Q: What does detailed balance with unit sticking on optB88-vdW//rev-vdW-DF2 give for Al(CH3)2Cp adsorbed on Al-terminated D023-ZrAl3(110) (remark: the same calculation in rev-vdW-DF2 missed its lab check on binding energies; some starts fell apart, so it may be short-lived)?
A: The log10 of the desorption rate constant in s⁻¹ (200 °C) is 4.9, the log10 of the desorption rate constant in s⁻¹ (300 °C) is 7.3 and the log10 of the desorption rate constant in s⁻¹ (400 °C) is 9.0.

Q: What does B2GP-PLYP-D3(BJ)//ωB97X-D3(BJ) give for the gas-phase ion-pair formation e⁻ + Al(NMe2)3 → Al(NMe2)2⁻ + NMe2⁺ (rearranged) + e⁻ (remark: not checked against measurements)?
A: The thermochemical threshold energy at 0 K is 8.63 eV.